Calculated properties

Compound  Space group  System  Method  Remark  Result
cubic MnAl (manganese aluminum)  Pm-3m  -  PBEsol+SOC  -  density of states N(E) averaged over approximately EF ± 0.4 eV 1.182 states/eV per atom; magnitude of the largest atomic orbital magnetic moment 0.044 μ_B
tetragonal RhCoP  P4/nmm  neutral phosphorus-on-cobalt antisite defect, 24 atoms per supercell  LDA  -  density of states N(E) averaged over approximately EF ± 0.4 eV 0.559 states/eV per atom
trigonal WMoCrC3  P3m1  neutral vacant chromium site, 24 atoms per supercell  PBEsol  doubtful: the average over energy may be far from the value at the Fermi level itself, and can even change the other way  density of states N(E) averaged over approximately EF ± 0.4 eV 0.371 states/eV per atom
monoclinic Ti5MnIr6  P2/m  -  r²SCAN  not the ground state  density of states N(E) averaged over approximately EF ± 0.4 eV 0.626 states/eV per atom; spin polarisation of the electronic states near the Fermi level -12.03 %; maximum spin magnetic moment on a single atom 3.981 μ_B
tetragonal ordered Zr0.5Ti1.5Ru  P4/mmm  tungsten-for-titanium substitution (13-fold site), 1 of 12 replaced  HISS  -  density of states N(E) averaged over approximately EF ± 0.4 eV 0.493 states/eV per atom
Hf4Ir4Co2Ni2Al3Ga  Fmm2  -  PBEsol  -  density of states N(E) averaged over approximately EF ± 0.4 eV 0.528 states/eV per atom; spin polarisation of the electronic states near the Fermi level 8.70 %; maximum spin magnetic moment on a single atom 1.008 μ_B; E_mix (ref. Hf2Ir2CoNiAl2 and Hf2Ir2CoNiGa2, both P-4m2) -1.450 meV/atom
tetragonal HfCrN  P4/nmm  manganese-for-chromium substitution, 1 of 8 replaced  r²SCAN  doubtful: the cells may be in different spin or electronic states, so their differences needn't come from the stated change  density of states N(E) averaged over approximately EF ± 0.4 eV 0.393 states/eV per atom; total magnetization of the cell 1.054 μ_B
hexagonal Th5Pb4  P6_3/mcm  -  r²SCAN  -  density of states N(E) averaged over approximately EF ± 0.4 eV 0.780 states/eV per atom
monoclinic La4AgAuSi4  Cm  -  HSE06  -  density of states N(E) averaged over approximately EF ± 0.4 eV 0.498 states/eV per atom
rhombohedral Sr4Ag  R-3m  palladium-for-silver substitution, 1 of 7 replaced  r²SCAN  -  density of states N(E) averaged over approximately EF ± 0.4 eV 0.954 states/eV per atom
tetragonal TiNb2TaC4  P4/mmm  -  HSE06  -  density of states N(E) averaged over approximately EF ± 0.4 eV 0.262 states/eV per atom
hexagonal Zr3AlN2  P6_3/mmc  niobium-for-zirconium substitution (6-fold site), 1 of 24 replaced  r²SCAN  -  density of states N(E) averaged over approximately EF ± 0.4 eV 0.403 states/eV per atom